Calculated properties

At the r2SCAN meta-GGA level, Hf2ZrNi4As4 (Pm, no. 6) (remark: metallic, and in good metals electrons carry most of the heat) shows a K/G of 2.13, a speed of sound (longitudinal) of 5.09 km/s, a transverse wave speed c_T of 2.74 km/s, a mean acoustic wave velocity of 3.06 km/s, a θ_Debye of 362 K and a κ_min of 0.93 W/mK.
According to r2SCAN+rVV10, CaHfSb2 (R3m, no. 160) has a Fermi-level DOS including spin-orbit effects of 0.23 per eV per atom.
According to r2SCAN+U, ludwigite-type Ni2FeO2(BO3) has a bandgap pressure coefficient α_P of -8.3 meV/GPa, a computed dE_g/d ln V of 1.57 eV, a computed logarithmic volume derivative of the minimum direct bandgap of 0.91 eV, a normalized volume derivative of the magnetic moment, (V/M)(dM/dV) of 0.08 and a bulk modulus B of 190 GPa.
According to r2SCAN meta-GGA, Ba10Sr6Ca (P-31m, no. 162) has a ⟨q_Bader⟩(Ba) of 0.25 e, a ⟨q_Bader⟩(Sr) of -0.28 e and a ⟨q_Bader⟩(Ca) of -0.85 e.
According to r2SCAN meta-GGA, V12Sn3P (Pmmm, no. 47) has a largest sphere-integrated spin magnetisation of 1.19 μ_B.
According to r2SCAN meta-GGA, La2Cu2Al (Immm, no. 71) has a ⟨q_Bader⟩(La) of 1.17 e, a ⟨q_Bader⟩(Cu) of -1.14 e and a ⟨q_Bader⟩(Al) of -0.06 e.
According to r2SCAN+rVV10, InTe5 (Cm, no. 8) has a Re ε_r at 633 nm wavelength of -21 and an ε_2 at 633 nm of 27.
At the r2SCAN+rVV10 level, the 237Np Mössbauer spectrum of Tl3Cr2NpSe6 (C2/m) shows a Np Mössbauer shift δ (w.r.t. NpAl2) of 12 mm/s.
According to r2SCAN meta-GGA, ScNi (Pm-3m, no. 221) has a number of electrons in occupied 3d states per Sc atom of 2.0, an occupied Sc 3d band centre relative to E_F of -2.22 eV, a number of electrons in occupied 3d states per Ni atom of 8.9 and an occupied Ni 3d band centre relative to E_F of -2.12 eV.
According to r2SCAN meta-GGA, YNi2Al2 (I4/mmm) has a net magnetic moment μ of 0.06 Bohr magnetons per atom.
At the r2SCAN+U level, CeB2O4Cl (P-1, no. 2) shows a hole mass 18° off the a-axis of 42 m₀.
According to r2SCAN meta-GGA, CaLa3N4 (Pm-3m, no. 221) has a magnetization of 0.079 T and a degree of spin polarisation at the Fermi energy of -79 %.